Computed values

Ga$_2$BN$_3$ (Imm2) (at 5 GPa) was studied in DFT (PBEsol) (remark: without LO-TO splitting), where its top optical phonon equals 939 cm-1. Within PET-OMat-S (machine-learned potential), the Nb-Ru-Co-Al compound NbRuCoAl (Pmmm) (remark: without LO-TO splitting) is found to have a top optical phonon of 348 cm-1. Within SevenNet-0 (machine-learned potential), the Mn-Ru compound MnRu$_3$ (Pmmn) (remark: without LO-TO splitting) is found to have a top optical phonon of 253 cm-1. Within DFT (PBEsol), Fe$_2$Al$_2$Si (iron aluminum silicide) (P-3m1) (remark: without LO-TO splitting) is found to have a top optical phonon of 406 cm-1. SrPbCl$_6$ (strontium lead chloride) (R-3) was studied in optPBE-vdW (remark: without LO-TO splitting), where its top optical phonon equals 254 cm-1. Within SevenNet-0 (machine-learned potential), TbPtC$_2$ (terbium platinum carbide) (Amm2) (remark: without LO-TO splitting) is found to have a top optical phonon of 1355 cm-1. Within WC, CsRb2Au3Sb2 (R-3m) (remark: without LO-TO splitting) is found to have a top optical phonon of 190 cm-1. Within MACE-MPA-0 (machine-learned potential), Pb$_4$HgS$_3$Se$_2$ (I4/mmm) (remark: without LO-TO splitting) is found to have a top optical phonon of 285 cm-1. Within SevenNet-0 (machine-learned potential), Cs$_2$OsCl$_2$Br$_4$ (I4/mmm) (remark: without LO-TO splitting) is found to have a top optical phonon of 284 cm-1. Within DFT (PBEsol), the Ag-Tl compound Ag$_2$Tl (Cmcm) (remark: without LO-TO splitting) is found to have a top optical phonon of 144 cm-1. the Y-Mg-Al compound Y$_3$Mg$_4$Al$_2$ (C2/m) was studied in HSE06 hybrid DFT (remark: without LO-TO splitting), where its top optical phonon equals 297 cm-1. Within MACE-MPA-0 (machine-learned potential), Li$_2$Ga$_2$S$_3$Te (C2) (remark: without LO-TO splitting) is found to have a top optical phonon of 340 cm-1. Within SevenNet-0 (machine-learned potential), GdY3Al4O12 (Pm) (remark: without LO-TO splitting) is found to have a top optical phonon of 700 cm-1. Within SevenNet-l3i5 (machine-learned potential), TlHgF$_3$ (thallium mercury fluoride) (Pm-3m) (remark: without LO-TO splitting) is found to have a top optical phonon of 349 cm-1. Within PET-OMat-S (machine-learned potential), the Ba-Zn-Mg compound Ba$_2$ZnMg (Imm2) (remark: without LO-TO splitting) is found to have a top optical phonon of 170 cm-1. beta-UCdO$_4$ (+1.6% uniaxial strain along [001]) was studied in DFT (PBEsol) (remark: without LO-TO splitting), where its top optical phonon equals 707 cm-1.